Simulation summary

Within DFT-PBE, cubic Mn₃S₄ in Fd-3m (remark: not the ground state) is found to have an enthalpy of formation of -0.53 eV per atom.

Within DFT-r2SCAN, hexagonal FeLuO₇Zn₄ in P6₃/mmc is found to have a net spin moment of 0.38 Bohr magnetons per atom.

Within PBE+D3(BJ), HfAsI in P3m1 (+2% biaxial strain in the (0001) plane) is found to have a volume per atom of 28.1 Å³ per atom.

bismoclite (bismuth(III) oxychloride) in P4/nmm was studied in vdW-DF-cx (remark: doubtful: it relaxed to a cell whose proportions differ from the given one's by over 8%), where its electron band mass equals 0.36 m_e.

Within PBE+U, CaLaNi2O6 in Fm-3m is found to have a net spin moment of 0.10 Bohr magnetons per atom.

Within DFT (LDA), ZnCd3Te4 in P-43m is found to have an enthalpy of formation of -0.36 eV per atom.

monoclinic C₂GaV in Cm (+3% (001) biaxial strain) was studied in DFT-PBEsol, where its electron band mass equals 1.49 m_e.

Within HSE06@PBE, a two-dimensional crystal of MgBr₂ (magnesium dibromide) is found to have a computed E_gap of 5.56 eV.

tetragonal lanthanum oxide chloride was studied in DFT-PBEsol, where its computed E_gap equals 3.98 eV.

Within revPBE, a sheet of TiSSe (+2.4% uniaxial strain in its plane, at right angles to a shortest lattice vector) is found to have a computed E_gap of 0.00 eV.

monoclinic HfO₈TiZr₂ in Cm was studied in SCAN, where its electron band mass equals 1.05 m_e.

trigonal C₄Si₃Sn in P3m1 was studied in DFT (LDA), where its computed minimum direct energy gap equals 2.570 eV.